Relaxed structures from a DFT study of the reaction O-H* + In(acac)3 → O-In(acac)2* + Hacac (first ligand exchange) on hydroxylated β-Ga2O3(010), with 5.8 terminal OH and 5.8 bridging OH per nm²

They can include metastable forms and reference structures, such as a clean host or a free molecule. Learned potentials proposed many of the starting structures, and made any amorphous part.

A slab (C10Ga48H45InO92), relaxed in r2SCAN+rVV10 with the first 64 atoms held:
196
Lattice="11.595 0 0 -2.9132 11.8541 0 0 0 30" pbc="T T F"
H 0.086 2.013 6
H 5.876 2.017 6.003
H 3.481 5.823 6.08
H 9.279 5.826 6.08
H 0.776 6.104 6.14
H 6.575 6.106 6.142
H 3.143 9.469 6.338
H 8.938 9.467 6.337
O 2.661 6.245 6.365
O 8.458 6.245 6.366
O -0.102 5.953 6.536
O 5.697 5.956 6.537
O 2.764 10.25 6.752
O 8.56 10.249 6.75
O -0.211 1.915 6.909
O 5.583 1.913 6.912
H -0.789 7.461 7.335
H 5.008 7.463 7.335
H 4.661 0.448 7.402
H 10.461 0.448 7.402
H -1.98 11.414 7.382
H 3.818 11.414 7.382
H 4.384 3.201 7.571
H 10.173 3.206 7.567
Ga 0.117 4.928 8.009
Ga 5.914 4.929 8.009
Ga 2.827 6.977 7.999
Ga 8.624 6.977 8
O 1.466 0.061 8.066
O 7.263 0.061 8.067
O -1.32 7.886 8.054
O 4.477 7.888 8.054
O 1.3 11.826 8.139
O 7.098 11.827 8.137
O 1.547 3.789 8.156
O 7.344 3.789 8.156
O 4.306 3.982 8.152
O 10.102 3.982 8.155
O 1.374 8.075 8.207
O 7.172 8.075 8.207
Ga 1.709 9.922 8.244
Ga 7.506 9.922 8.243
Ga 1.116 1.959 8.26
Ga 6.912 1.959 8.261
Ga 2.921 4.041 9.534
Ga 8.717 4.042 9.535
Ga 4.236 1.048 9.645
Ga 10.034 1.049 9.644
O 2.686 2.036 9.598
O 8.483 2.036 9.598
O 0.06 5.902 9.586
O 5.857 5.903 9.587
O 2.857 5.961 9.554
O 8.654 5.961 9.555
Ga -0.029 7.827 9.558
Ga 5.768 7.827 9.558
O 0.17 9.835 9.603
O 5.967 9.835 9.604
Ga -1.381 10.825 9.586
Ga 4.416 10.825 9.586
O 2.834 9.941 9.747
O 8.632 9.941 9.747
O 0.026 1.931 9.768
O 5.823 1.93 9.769
O 9.948 3.982 11.048
O -1.294 7.886 11.039
O 4.507 7.876 11.046
O 1.54 3.852 11.142
O 7.34 3.856 11.127
O 4.147 3.994 11.053
Ga -0.037 4.841 11.073
Ga 5.764 4.849 11.084
Ga 2.896 7.003 11.071
Ga 8.698 7.002 11.071
O 1.325 8.013 11.136
O 7.129 8.009 11.146
O 4.397 11.818 11.142
O 4.269 0.041 11.182
O 10.076 0.044 11.19
Ga 1.324 1.876 11.225
Ga 7.13 1.876 11.224
Ga 1.545 9.988 11.203
Ga 7.349 9.988 11.218
O -1.405 11.817 11.155
O 8.571 2.062 12.648
Ga 8.779 4.038 12.563
Ga 2.989 4.054 12.575
O 0.047 5.909 12.573
O 5.853 5.894 12.604
O 2.815 5.976 12.599
O 8.621 5.963 12.59
Ga -0.131 7.82 12.565
Ga 5.674 7.806 12.573
Ga 4.35 1.062 12.718
Ga 10.142 1.067 12.732
O 5.954 1.94 12.727
O 2.774 2.064 12.654
O 0.082 9.805 12.654
O 5.9 9.784 12.652
O 2.704 9.923 12.73
Ga -1.488 10.821 12.708
Ga 4.322 10.786 12.664
O 0.173 1.916 12.757
O 8.508 9.929 12.756
O 4.275 4.007 14.016
O 10.104 4.009 14
O -1.427 7.858 14.022
O 4.407 7.865 14.035
Ga 0.085 4.908 14.097
Ga 5.872 4.864 14.131
Ga 8.595 6.943 14.138
Ga 2.807 7.001 14.128
O 4.268 0.028 14.244
O 1.629 3.917 14.191
O 7.454 3.92 14.151
O 1.223 7.952 14.155
O 7.054 7.952 14.213
Ga 1.419 9.967 14.209
O 4.391 11.814 14.186
O 10.091 0.019 14.251
Ga 1.438 1.906 14.259
Ga 7.149 1.909 14.284
Ga 7.258 9.952 14.251
O -1.429 11.831 14.26
Ga 9.001 3.982 15.5
Ga -0.325 7.853 15.532
O 2.823 2.164 15.611
O 8.624 2.153 15.605
Ga 3.202 4.017 15.557
O 0.091 5.967 15.633
Ga 5.512 7.837 15.561
O 0.065 9.693 15.634
O 5.856 9.713 15.636
O 2.792 9.798 15.638
Ga 4.364 1.155 15.733
O 0.082 1.931 15.718
O 5.961 1.969 15.724
O 2.843 5.938 15.654
O 5.868 5.92 15.655
O 8.648 5.871 15.674
Ga 4.386 10.781 15.694
Ga 10.038 1.021 15.801
O 8.566 9.928 15.793
Ga -1.367 10.826 15.805
H -0.076 2.775 16.192
H 5.349 5.446 16.363
H -0.358 5.474 16.359
H 3.374 6.392 16.359
H 9.176 6.382 16.356
H 2.325 9.887 16.484
H 8.028 10.362 16.499
H 6.844 0.944 16.681
O 10.339 4.033 16.854
O -1.434 7.562 17.008
O 7.163 0.085 17.126
O 4.249 4.287 17.051
O 4.501 7.567 17.075
H -1.972 8.334 17.217
O 10.146 0.005 17.298
O 4.256 0.188 17.305
H 1.804 7.617 17.328
H 1.18 0.639 17.381
H 4.665 3.498 17.42
O -1.228 11.67 17.406
H 3.293 0.059 17.535
H 6.99 4.182 17.506
H 4.152 8.348 17.521
H 6.333 11.728 17.628
H 10.049 3.772 17.733
C 1.626 7.633 18.407
C 7.098 4.185 18.597
H 0.682 7.14 18.622
O 2.713 9.719 18.585
In 5.767 0.018 18.808
H 2.457 7.072 18.842
O 5.951 2.156 18.87
H 8.013 4.706 18.874
C 1.657 9.046 18.901
H 6.231 4.732 18.973
C 7.059 2.763 19.068
C 0.574 9.519 19.637
C 8.198 2.206 19.663
H -0.256 8.836 19.749
H 9.047 2.865 19.8
H 10.291 0.082 19.921
C 8.355 0.893 20.131
O 4.565 11.822 20.072
C 0.429 10.78 20.238
H -1.472 11.667 20.202
O 1.299 11.711 20.242
C 9.672 0.493 20.726
C -0.864 11.107 20.919
H 10.203 1.336 21.163
H -1.419 10.218 21.213
H 6.606 11.564 21.467
H -0.681 11.749 21.779
